Simulation summary

1. amorphous HfO2 with 6.7 OH/nm², reaction O-[C4H12NSi]* + HfCpCl3 → O-Hf(C5H5)Cl2* + [C4H12NSi]Cl (HfCpCl3 = trichloro(cyclopentadienyl)hafnium) at a full inhibitor layer of bis(dimethylamino)dimethylsilane (bound by SiMe2(NMe2)2 + H* → SiC4H12N* + C2H7N; 1.7 per nm²), surface cell area 1.19 nm²: r²SCAN+rVV10 (remark: not checked against measurements; an unconfirmed saddle; one patch of a glass that a learned potential made) transition-state energy relative to the separated reactants 1.51 eV, activation barrier from the adsorbed state 2.06 eV
2. the gas-phase dissociative electron attachment e⁻ + CF3NO → CF3 + NO⁻, parent molecule: trifluoronitrosomethane: ωB97M-V//ωB97X-D3(BJ) (remark: not checked against measurements) thermodynamic threshold energy at 0 K 1.63 eV
3. InGaZnO4 quenched into the amorphous state at 270 K ps⁻¹, Zn atom (bonded to 4 O at 2.00 to 2.01 Å), non-defective cell, melt-quench realization 3: HSE06 on r²SCAN geometries (remark: such values missed their lab check; a learned potential made the glass) QCC C_Q for Zn-67 16.4 MHz
4. amorphous Al2O3 with 7.2 OH/nm², reaction O-H* + Si2H6 → O-SiH2(SiH3)* + H2, 1.11 nm² slab cell, gas phase at 10 Pa: transition-state theory on ωB97M-V//r²SCAN+rVV10 (remark: r2SCAN+rVV10 missed its lab check on sticking probabilities; includes a surface proton's move; one patch of a glass that a learned potential made; the slab has a lower form; with estimated vibrations) log10 of the site-normalized net reaction rate in s⁻¹ at 150 °C, with competing channels neglected -6.9, log10 of the site-normalized net reaction rate in s⁻¹ at 250 °C, with competing channels neglected -5.7, log10 of the site-normalized net reaction rate in s⁻¹ at 350 °C, with competing channels neglected -4.9, log10 of the site-normalized net reaction rate in s⁻¹ at 450 °C, with competing channels neglected -4.3
5. amorphous mixed oxide of indium, gallium and zinc in the atomic proportions 1:1:4, Zn atom (bonded to 4 O; 3.95 Å from the defect) at an O vacancy holding one H (charge -1; as H on metal; the missing O was bonded to 2 Ga and 1 Zn; nearest metals Ga at 1.8 Å, Zn at 1.9 Å, Ga at 2.7 Å, Ga at 3.1 Å and Ga at 3.4 Å): r²SCAN (remark: not checked against measurements; a learned potential made the glass; it may ionize in a larger cell; metals trap two of the electrons, and in HSE06 such forms are almost never as stable as charge +1; without the cell's charged background, about 0.2 eV higher per unit of positive charge; with the core hole its sign may differ) initial-state Zn 1s core-level binding energy shift relative to the Zn average in the defect-free film -0.07 eV, initial-state Zn 1s core-level binding energy shift relative to the same atom in the defect-free structure 0.13 eV
6. RuAl (CsCl structure) Σ3 (111)[1-10] STGB containing interstitial B, number of solute atoms per unit GB area = 1.62 nm⁻²: PBEsol + Landauer transport (remark: the same calculation in r2SCAN missed its lab check on pure metals' clean boundaries; the solute changed the boundary's structure; may not be converged) additional specific resistance due to the solute 0.18 fΩ m², RA 1.68 fΩ m², average probability of electron reflection 69.9 %, Landauer–Büttiker conductance per unit area 0.4161 ×10¹⁵ S/m²
7. RhAl (Pm-3m), Cr_Rh at the (110) APB, fault vector 1/2[1-11], slid laterally off the ideal configuration: PBEsol on r²SCAN geometries (remark: not checked against measurements) segregation energy at the site closest to the fault plane (negative = bound) -0.154 eV
8. HCOO adsorbed on Ru(0001) precovered with 1.3 PhEt per nm², 1.59 nm² cell, PhEt: ethylbenzene: rev-vdW-DF2 closest O(ads)–Ru(surf) contact 2.14 angstrom, maximum O-C bond length within the adsorbate 1.27 angstrom, intra-adsorbate C–H bond length 1.11 angstrom
9. STHs (O-O peroxide defect, q = +2) in a-In-Ga-O (In/Ga = 1/2), on atoms within a few Å of an O site at the VBM, initial O–Ga bond lengths 1.84, 1.87 and 1.89 Å: r²SCAN (remark: a learned potential made the glass; not checked against measurements, and a related check on crystals missed; a single hole may be bound too weakly; one site in one model) trap depth E_c − E_t (2+/+) 1.63 eV, trap level E_t − E_v (2+/+) 0.35 eV
10. Mo((CH3)3CN)2(CH3NCH2)(N(CH3)2) adsorbed on Mo(110): rev-vdW-DF2 (remark: this method missed its lab check) E_f (vs. Mo(s), CH4(g), NH3(g), H2(g)) 5.64 eV
11. amorphous SiO2 with 4.1 OH groups/nm², C atom (in a molecule with no bond to the surface; bonded to 3 H and C) of intact adsorbed MeCHO, adsorption density 0.69 nm⁻²: HSE06 ΔSCF on r²SCAN+rVV10 geometries (remark: its lab check passed, but had no case like this; one small patch, and a learned potential made the glass; the surface is metastable, as it has a lower form; at best metastable, as a reacted form is lower) C 1s core-level binding energy (CLBE, from the surface's pre-adsorption vacuum level, aligned to one measured peak) 291.33 eV
12. the gas-phase protolysis SiBr4 + N2H4 → SiBr3NHNH2 + HBr: CCSD(T)//ωB97X-D3(BJ) (remark: the same calculation in ωB97M-V missed its lab check on activation energies; its basis overbinds saddles with such heavy atoms, so the barrier is probably too low) H(TS) − H(separated reactants) at 298 K on the singlet (S = 0) surface 37.2 kJ/mol